DFT results

We ran r2SCAN molecular dynamics on the recoil ejection of RuCl from the surface of initially bare Ru(0001), then modified (added Cl: 5.3 per nm²) (kick along the outward normal to the group fragment of 1 Ru and 1 Cl as a whole with ligands that it shared with its neighbours, which has 9 Ru-Ru and 2 Cl-Ru bonds to the surface and whose Ru lies 1.96 Å below the highest atom, 0.76 nm² cell at 0 K, one trajectory after a recoil of 9.321 eV) and found that its rise of the fragment of 1 Ru and 1 Cl (at 15.41 fs) is 0.54 Å, its rise of the fragment of 1 Ru and 1 Cl (at 31.72 fs) is 1.06 Å, its rise of the fragment of 1 Ru and 1 Cl (at 49.36 fs) is 1.57 Å, its rise of the fragment of 1 Ru and 1 Cl (at 69.58 fs) is 2.08 Å, its rise of the fragment of 1 Ru and 1 Cl (at 91.24 fs) is 2.55 Å and its rise of the fragment of 1 Ru and 1 Cl (at 118.25 fs) is 3.03 Å.